Formula & Space group & System & Theory & Remark & Result \\
\hline
Ti5Cd2 & C2/m & - & PBEsol & - & density of states within about 0.2 eV of the Fermi level 1.336 states/eV per atom \\
monoclinic La$_2$Pd$_4$Pt$_2$Al & C2/m & - & r²SCAN & - & formation energy -1.0 eV/atom \\
orthorhombic NbV$_2$Ge & Ama2 & - & PBEsol & - & density of states within about 0.2 eV of the Fermi level 1.369 states/eV per atom; shear modulus (Hill average) 58.81 GPa; Young's modulus (Hill average) 160.1 GPa; Poisson's ratio (Hill average) 0.361; longitudinal speed of sound in a polycrystal 5.900 km/s; transverse speed of sound in a polycrystal 2.751 km/s \\
orthorhombic BiNSe$_2$F$_6$ & Cmmm & - & rev-vdW-DF2 & - & formation energy -1.2 eV/atom \\
tetragonal NiCo$_2$Ge$_2$ & P4/mbm & - & PET-OMat-S (machine-learned potential) & - & volume 12 Å³/atom \\
SmCoSi & P4/nmm & - & SevenNet-0 (machine-learned potential) & - & volume 19 Å³/atom \\
Zr4GaSi & I422 & at 6 GPa & r²SCAN & - & lattice constant a 6.552 Å; lattice constant c 5.308 Å; density 6.745 g/cm³; mean distance to the nearest neighbour 2.759 Å; shortest distance from Si to its first shell of neighbours 2.654 Å; longest distance from Si to its first shell of neighbours 2.811 Å \\
orthorhombic Sc$_2$Se$_2$Te & Immm & - & PET-OMat-S (machine-learned potential) & - & lowest optical phonon at the zone centre (negative if imaginary) 40.09 cm⁻¹ \\
triclinic C$_{10}$H$_4$Cl$_5$NO$_2$S & P$\bar{1}$ & -2% uniaxial strain parallel to [001] & r2SCAN+D3(BJ) & - & longest distance from S to its first shell of neighbours 1.775 Å; mean transverse strain 0.877 % \\
Ir2HgGa & P42/mmc & - & LAK & - & extinction coefficient at 193 nm 2.214 \\
monoclinic C$_8$H$_7$SbTe$_2$ & P2$_1$ & (001) in-plane biaxial strain of -0.5% & vdW-DF2 & - & computed smallest direct gap 0.799 eV \\
hexagonal ZrPo & P6$_3$/mmc & +0.5% uniaxial strain parallel to [1$\bar{1}$00] & PBEsol & doubtful & mean Fermi velocity 3.546 10⁵ m/s \\